Simulation summary

Crystal, Functional, Remark, Ea from the adsorbed reactant [eV]
elementary step CH₃NC(CH₃)O* + * → CH₃NC(CH₂)O* + H* on Ru(101̄1), rev-vdW-DF2, this method missed its lab check, 0.53
"scission of a ring bond in cyclo[C(C)CCHCHCHCH]*, yielding CCHCHCHCHCC*, on Mo(110)", r²SCAN+rVV10//rev-vdW-DF2, the same calculation in rev-vdW-DF2 missed its lab check, 0.89